Calculated properties

At the HSE06 level, strontium manganite (SrMnO3) (R-3m) shows a formation enthalpy of -2.3 eV/atom. According to r2SCAN+rVV10, CaB6 (Pm-3m) has a formation enthalpy of -0.5 eV/atom. Experiment gives CaB6 (Pm-3m) a formation enthalpy of -28.6 kcal/mol, or -0.177 eV/atom (298 K). At the r2SCANh level, La8Ga16O35Se (Cm) shows a formation enthalpy of -2.6 eV/atom. At the r²SCAN level, Mo26Sb (Im-3m) shows a formation enthalpy of 0.0 eV/atom. At the r²SCAN level, Sc2Zr5N8 (R-3m) shows a formation enthalpy of -1.9 eV/atom. According to HSE06, ZnCd2MgO4 (Imma) has a formation enthalpy of -1.5 eV/atom. At the r²SCAN level, TaCoNi2 (I4/mmm) shows a formation enthalpy of -0.2 eV/atom. According to r2SCAN+rVV10, Tm5Te8 (R-3m) has a formation enthalpy of -1.5 eV/atom. According to HSE06, GaZnGeN3 (Cc) has a formation enthalpy of -0.3 eV/atom. According to r²SCAN, cubic Laves phase Fe2Zr has a formation enthalpy of -0.2 eV/atom. In the lab, it shows a formation enthalpy of -75 kJ/mol. At the r2SCAN+rVV10 level, lithium antimonate (LiSbO3) (Pnna) shows a formation enthalpy of -1.9 eV/atom. At the PBEsol level, Ti2SnO6 (P-31m) shows a formation enthalpy of -2.6 eV/atom. At the r2SCAN+rVV10 level, TiCu2RbCsO4 (Ima2) shows a formation enthalpy of -1.9 eV/atom. At the r²SCAN level, SrZr4N5 (C2/m) shows a formation enthalpy of -1.7 eV/atom. According to r2SCAN+rVV10, Al2TeSe2 (Cc) has a formation enthalpy of -0.8 eV/atom. According to r²SCAN, ZrSc2O5 (Cmcm) has a formation enthalpy of -3.8 eV/atom. According to r²SCAN, germanium arsenide (GeAs) (C2/m) has a formation enthalpy of 0.0 eV/atom. At the r²SCAN level, Ba3PO2N2H (Pnma) shows a formation enthalpy of -1.8 eV/atom. According to PBEsol, BiBa2 (I4/mmm) has a formation enthalpy of -0.8 eV/atom. According to r2SCAN+rVV10, AuZn2Na3O3 (P-62m) has a formation enthalpy of -0.8 eV/atom. According to r²SCAN, W6Re2PtC7 (P-3m1) has a formation enthalpy of -0.1 eV/atom. According to r²SCAN, stannite SnHgCu2Se4 has a formation enthalpy of -0.3 eV/atom. According to r2SCAN+rVV10, K2Pt2In (P-3m1) has a formation enthalpy of -0.3 eV/atom. According to r²SCAN, Cu4NiGe (P-3m1) has a formation enthalpy of 0.0 eV/atom.